Calculated properties

formula, symmetry, system, functional, result
ScSn2TaO6, Amm2, -, PET-MAD-S 1.6+D3(BJ) (machine-learned potential), lowest optical phonon at the zone centre (negative if imaginary) 66.07 cm⁻¹
NaRhS2, "R-3m, No. 166", -, PET-MAD-S 1.6 (machine-learned potential), lowest optical phonon at the zone centre (negative if imaginary) 140.6 cm⁻¹
VIr2Rh, P4/mmm, -2% biaxial strain in the (110) plane, BEEF-vdW, lowest optical phonon at the zone centre (negative if imaginary) 110.3 cm⁻¹
SnHf3CGe3, "P3m1, No. 156", with the lattice vectors of SnPb3CGe3, r²SCAN, lowest optical phonon at the zone centre (negative if imaginary) 20.08 cm⁻¹
Ga2AsSb, P3m1, at 2 GPa, r²SCAN, lowest optical phonon at the zone centre (negative if imaginary) 38.38 cm⁻¹
CaZrRhAl, "F-43m, No. 216", -, GGA-PBEsol, lowest optical phonon at the zone centre (negative if imaginary) 149.3 cm⁻¹
MgGa2HfO6, "R3, No. 146", -, GGA-PBEsol, lowest optical phonon at the zone centre (negative if imaginary) 140.1 cm⁻¹; mean electronic relative permittivity 4.314; long-wavelength refractive index (mean over directions) 2.077; birefringence (extraordinary less ordinary index) -0.050
Ge3Pb6C, "R3m, No. 160", -, r²SCAN, lowest optical phonon at the zone centre (negative if imaginary) 14.44 cm⁻¹
Ti4InC2P, P-6m2, -, HSE06, lowest optical phonon at the zone centre (negative if imaginary) 82.92 cm⁻¹
BaAu2Sn2, I4/mmm, +4.5% shear strain between [110] and [001], GGA-PBEsol, lowest optical phonon at the zone centre (negative if imaginary) 44.98 cm⁻¹
YVO4, Cmcm, -, GGA-PBEsol, lowest optical phonon at the zone centre (negative if imaginary) 69.52 cm⁻¹
HfBe2, "P6/mmm, No. 191", -, PET-OMat-S (machine-learned potential), lowest optical phonon at the zone centre (negative if imaginary) 352.1 cm⁻¹
Ag2ZnSiSSe3, "Cm, No. 8", -, HSE06, lowest optical phonon at the zone centre (negative if imaginary) 45.32 cm⁻¹
yttrium(III) selenide, "P-3m1, No. 164", -, GGA-PBEsol, lowest optical phonon at the zone centre (negative if imaginary) 76.81 cm⁻¹
SnBi4S7, "P-3m1, No. 164", uniaxial [11-20] strain of -2.4%, r2SCAN+rVV10, lowest optical phonon at the zone centre (negative if imaginary) 15.81 cm⁻¹
K2Li2PtO4, "C2/m, No. 12", -, HSE06, lowest optical phonon at the zone centre (negative if imaginary) 85.76 cm⁻¹